Computed values

baddeleyite (ZrO₂), As_O, charge +2, spin 1/2, on the O site with 3 Zr at a mean 2.09 Å, about C1 symmetry, nucleus: O with 4 Zr at 2.05 to 2.34 Å, 2.57 Å from the atom with the most spin by HSE06 (remark: this charge is never the stable one) → isotropic ¹⁷O hyperfine coupling a -13.6 MHz, axial ¹⁷O hyperfine coupling b (A∥ = a + 2b) -3.61 MHz, quadrupole coupling eQVzz/h of ¹⁷O -1.31 MHz, field-gradient asymmetry η 0.58, net spin on the atom (in its Voronoi cell) 0.026 electrons, net s spin on the atom (in its PAW sphere) 0.002 electrons
H interstitial at the (112)[11̄0] symmetric tilt GB in C11b MoSi₂, one solute per 0.82 nm² of boundary area by r2SCAN (remark: not checked against measurements) → Rice-Wang change in the work of separation per solute atom (negative if embrittling) (solute left where the cleavage finds it) -0.47 eV, change in the work of separation per area (solute left where the cleavage finds it) -0.09 J/m², free-surface segregation energy from an interstitial site in bulk MoSi2 (negative if bound) (solute left where the cleavage finds it) -1.42 eV
amorphous InGaZnO4, In atom (bonded to 6 O; to 5 O without the defect; 2.53 Å from the defect) at interstitial H (charge +1; as a hydroxyl; nearest metals Zn at 2.3 Å, In at 2.5 Å, Zn at 2.6 Å, Ga at 2.6 Å and Zn at 2.8 Å) by r2SCAN (remark: such values missed their lab check, which had only other elements; a learned potential made the glass) → quadrupole coupling C_Q of ¹¹⁵In -222 MHz, field-gradient asymmetry η 0.30
the gas-phase reaction SiCl2(NHMe2) → SiCl2 + HNMe2 by a collision-limit estimate on ωB97M(2)//PBE0-D3(BJ) (remark: not checked against measurements) → log10 of an upper bound on the high-pressure rate constant in s⁻¹ (200 °C) 5.6, log10 of an upper bound on the high-pressure rate constant in s⁻¹ (300 °C) 7.9, log10 of an upper bound on the high-pressure rate constant in s⁻¹ (400 °C) 9.4
gas-phase reaction SiCl3(NHtBu) → SiCl3 + NHtBu by CCSD(T)//PBE0-D3(BJ) (remark: not checked against measurements) → bond dissociation enthalpy at 298 K 439.2 kJ/mol
gaseous AlMe(OH2), name: aqua(methyl)aluminium by ωB97M-V//ωB97X-D3(BJ) → Al 3s share of the orbital emptied by vertical ionization 43 %, Al 3p share of the orbital emptied by vertical ionization 26 %, C 2p share of the orbital emptied by vertical ionization 18 %, H 1s share of the orbital emptied by vertical ionization 4 %, share of the orbital emptied by vertical ionization that lies outside the free atoms' occupied shells 5 %, root-mean-square radius of the orbital emptied by vertical ionization 1.9 Å
GaP, N_P, charge state q = 0 by r2SCAN + T-matrix and Boltzmann transport (remark: this method missed its lab check) → threshold defect concentration (lowering the lattice thermal conductivity at 300 K by 10%) 3.2e+19 cm⁻³, threshold defect concentration (lowering the lattice thermal conductivity at 300 K by 50%) 4.9e+20 cm⁻³
non-crystalline In–Ga–Zn oxide with [In]:[Ga]:[Zn] = 2:1:2, O atom (neighbours Zn at 2.01 Å (which has 4 O), Zn at 2.03 Å (4 O), In at 2.14 Å (5 O), In at 2.31 Å (4 O); 2.43 Å from the defect) at an O vacancy (charge 0; the missing O was bonded to 3 In and 1 Ga; nearest metals Ga at 1.6 Å, In at 1.9 Å, In at 2.4 Å, In at 2.4 Å and Ga at 3.5 Å), spectral broadening 1 eV, measured ZnO peak used as the energy calibration standard by LAK with a full core hole on r2SCAN geometries (remark: not checked against measurements; a learned potential made the glass) → peak cross-section of the O K-edge absorption (1st of 4 peaks) 0.99 Mb, peak cross-section of the O K-edge absorption (2nd of 4 peaks) 0.75 Mb, peak cross-section of the O K-edge absorption (3rd of 4 peaks) 0.73 Mb, peak cross-section of the O K-edge absorption (4th of 4 peaks) 0.54 Mb
reaction Ru(C₂H₅)F₄* + H* → RuF₄* + C₂H₆* on the Ru(0001) surface by RPBE//rev-vdW-DF2 (remark: this method puts whole depositions too far uphill) → reaction energy (each species adsorbed separately) -0.08 eV
a-Al₂O₃ with an OH site density of 7.2 sites/nm², bis(ethylcyclopentadienyl)ruthenium adsorbed on a full inhibitor layer of acetylacetone (enol) (bound by Hacac + OH* → C5H7O2* + H2O; 3.6 per nm²), supercell area of 1.11 nm² by r2SCAN+rVV10 (remark: crowded by its periodic images; one patch of a glass that a learned potential made; the slab has a lower form) → shortest distance from the molecule's C to an inhibitor's H 2.54 Å, height of the precursor's Ru above the undisturbed layer's top heavy atom 2.5 Å, net Bader charge of the adsorbed molecule 0.00 e
zero-bias junction of FE Hf₀.₅Zr₀.₅O₂(001) (Pca2_1) with C-terminated TiC(111) on both sides, 8 cation planes thick, ordered alloy, rock-salt TiC strained to fit the film, single domain, polarization counted from cubic fluorite by LDA on r2SCAN+rVV10 geometries (remark: the same calculation in HSE06 missed its lab check; an electrode reconstructed; an interface reacted) → electron barrier (interface that the polarization points away from) 1.70 eV, electron barrier (interface that the polarization points toward) 1.90 eV, hole barrier (interface that the polarization points away from) 2.34 eV, hole barrier (interface that the polarization points toward) 2.14 eV
B3 AlP, Zn_Al, net charge -1 per defect, number density 1 x 10^20/cm^3, scattering by free charge carriers excluded by r2SCAN + T-matrix and Boltzmann transport (remark: this method missed its lab check on dopants that give free carriers) → mean phonon-defect scattering rate from the mass change alone (1 THz) 0.074 ns⁻¹, mean phonon-defect scattering rate from the mass change alone (1.5 THz) 0.47 ns⁻¹, mean phonon-defect scattering rate from the mass change alone (2 THz) 2.1 ns⁻¹, mean phonon-defect scattering rate from the mass change alone (3 THz) 39 ns⁻¹, mean phonon-defect scattering rate from the mass change alone (4 THz) 63 ns⁻¹, mean phonon-defect scattering rate from the mass change alone (6 THz) 34 ns⁻¹